Crystal; Symmetry; Theory; Calculated band gap [eV]
Cu4 P10 Pb1; #160; HSE06 hybrid DFT; 1.06
Ba2 O8 Zr3; #12; GW (G₀W₀@r2SCAN); 6.18
Ca1 Sn2 Zn1; #123; r2SCAN meta-GGA; 0.00
K2HgF4; Fdd2; HSE06 hybrid DFT; 4.36
Cr1 K3 Se6 Y2; #12; r2SCAN+rVV10; 1.54
CaAlF5; Immm; r2SCAN meta-GGA; 8.01
Ag3 Cl8 Pt1; #21; HSE06 hybrid DFT; 0.00
As3 Ca3 Ga1; #176; HSE06 hybrid DFT; 1.76
Ca1 O12 Pd3 Ti4; #204; GW (G₀W₀@r2SCAN); 1.83
Mg2 Si1 Te4; #121; HSE06 hybrid DFT; 2.29
BaSr2BiN; P4/mmm; HSE06 hybrid DFT; 0.44
CaAg2(CO3)2; P-3; HSE06 hybrid DFT; 3.94